Simulation summary

PBEsol gives the (100) surface of AgBiSTe (space group P4/nmm) (7.0 Å film) a DOS near E$_F$ (about ±0.2 eV) of 0.137 states/eV per atom.
PBEsol gives tin replacing aluminum (Sn$_{\mathrm{Al}}$) in FeSi-type AlPd (on 1 of 16 sublattice sites) a DOS near E$_F$ (about ±0.4 eV) of 0.219 states/eV per atom.
r2SCAN gives Ba$_2$Cd$_4$Ge$_3$Li$_4$Si (space group Cm) a DOS near E$_F$ (about ±0.4 eV) of 0.226 states/eV per atom.
HISS predicts that HfO$_6$PbSr$_2$ (010) (space group P2$_1$/c) (slab thickness = 11.8 Å) (remark: doubtful: it includes the strain energy of another functional's geometry) has a γ$_{surf}$ of 1.25 J m⁻².
PBEsol gives C$_2$IKN$_2$ (space group C2/m) a K$_0$ of 11 GPa.
TM gives a neutral interstitial hydrogen atom (H$_{\mathrm{i}}$) in CdMgTe$_{10}$Zn$_8$ (space group P1) (pure-element reservoirs, 40-atom supercell) (remark: doubtful: it includes the strain energy of another functional's geometry) a formation energy E$_f$ of 1.90 eV.
PBEsol predicts that mercury replacing aluminum (Hg$_{\mathrm{Al}}$) in YAP (yttrium orthoaluminate) (on 1 of 8 sublattice sites) has a net magnetic moment of the simulation cell (spin only) of 1 μB and a largest on-site spin moment of 0.242 μB.
B3LYP predicts that Al$_8$AsGa$_2$P$_4$Sb$_5$ (space group C2) (remark: doubtful: it includes the strain energy of another functional's geometry) has a mixing enthalpy with respect to Imm2 GaAl$_4$P$_2$As$_3$ and Imm2 GaAl$_4$P$_2$Sb$_3$ of 12.27 meV/atom.
r2SCAN+SOC predicts that ordered Hg$_{0.5}$Zn$_{0.5}$Te (100) (space group Pna2$_1$) (slab thickness = 11.5 Å) has an E$_{vac}$ − E$_{VBM}$ of 5.11 eV.
HSE06 gives selenium replacing sulfur (Se$_{\mathrm{S}}$) (next to 3 Ba, 2 Ca and 1 Sr) in Ba$_2$CaS$_4$Sr (space group P2/m) (25% Se doping) a calculated widest DOS gap near the Fermi level E$_F$ of 3.017 eV and a calculated energy gap between occupied and unoccupied states of 3.017 eV.
LDA predicts that Al$_4$Cu$_4$S$_4$Se$_3$Te (space group Pm) (remark: doubtful: it includes the strain energy of another functional's geometry) has a ΔH$_f$ of -0.64 eV atom⁻¹.
PBEsol predicts that BaCs$_2$I$_4$ (010) (space group C2/m) (slab thickness = 5.1 Å) has a γ$_{surf}$ of 0.13 J m⁻².
r2SCAN predicts that a neutral mercury vacancy (V$_{\mathrm{Hg}}$) in Cd$_2$HgMg$_3$Te$_6$ (space group P3m1) (pure-element reservoirs, 48-atom supercell) has a formation energy E$_f$ of 2.08 eV.
HISS predicts that BMg$_2$Ni$_3$ (space group R-3m) has a DOS near E$_F$ (about ±0.4 eV) of 0.290 states/eV per atom.
r2SCAN predicts that a neutral hafnium-on-aluminum antisite (Hf$_{\mathrm{Al}}$) (site 2 of 2) in Al$_3$Hf$_{12}$Zr (space group P4/mmm) (32-atom supercell) has an average displacement of first-nearest-neighbor atoms away from the defect site of 0.026 angstrom and a largest displacement of a host atom of 0.079 angstrom.
vdW-DF3-opt1 predicts that ordered LaP$_{0.2}$As$_{0.8}$ (100) (space group Immm) (slab thickness = 8.6 Å) (remark: doubtful: it includes the strain energy of another functional's geometry) has a γ$_{surf}$ of 1.30 J m⁻².
r2SCAN predicts that Bi substituting for Al in Pt3Al (space group I4/mcm) (1 in 8) has a substitution energy of 3.10 eV.
SOGGA gives a neutral barium vacancy (V$_{\mathrm{Ba}}$) (site 2 of 2) in Ba$_6$PtS$_5$ (space group C2/m) (pure-element reservoirs, 36-atom supercell) (remark: doubtful: it includes the strain energy of another functional's geometry) a formation energy E$_f$ of 7.33 eV.
r2SCAN gives carbon replacing boron (C$_{\mathrm{B}}$) in B$_2$LaOs$_2$ (space group Fddd) (on 1 of 12 sublattice sites) an a of 6.546 angstrom, a lattice parameter b of 9.177 angstrom, a cell length c of 10.19 angstrom, a ⟨d$_{NN}$⟩ (dopant site, 4-fold coordination) of 2.069 angstrom and a relative change in mean atomic volume of -0.526 %.
r2SCAN predicts that a neutral interstitial oxygen atom (O$_{\mathrm{i}}$) in Al$_3$CuRu$_2$ (space group P4/mmm) (pure-element reservoirs, 24-atom supercell) (remark: doubtful) has a formation energy E$_f$ of -2.24 eV.
PBEsol gives FMoO$_4$P (space group C2/c) (remark: doubtful: differences from other cells or methods may come from unequal k-meshes, smearings or other settings) a largest on-site spin moment of 1.044 μB.
MACE-MPA-0 (machine-learned potential) predicts that the (110) surface of Fe5GaAl4 (space group P4/mmm) (8.1 Å film) has a γ$_{surf}$ of 1.58 J m⁻².
WC gives Al$_2$Au$_2$LaZn (11-20) (space group P-3m1) (slab thickness = 4.4 Å) (remark: doubtful: it includes the strain energy of another functional's geometry) a γ$_{surf}$ of 1.30 J m⁻².
SevenNet-l3i5+D3(BJ) (machine-learned potential) gives a neutral oxygen vacancy (V$_{\mathrm{O}}$) (next to 2 Cd and 4 Mg) in ordered Mg$_{0.5}$Cd$_{0.5}$O (space group Pmmn) (pure-element reservoirs, 32-atom supercell) a formation energy E$_f$ of 4.40 eV.